Computed values

- reaction MoO2(acac)2* → MoO2(acac)* + acac* on Mo(321), acac: acetylacetonate: rev-vdW-DF2 (remark: the barrier may be far too high, as the path may not begin at the reactant's lowest pose; the saddle is mainly another motion than the bond's breaking) Mo-O distance in the transition state (breaking bond) 2.11 Å, magnitude of the transition state's imaginary frequency (rigid slab) 67 cm-1, net Bader charge on the adsorbate in the transition state -2.29 e, zero-point correction to the forward barrier 0.06 eV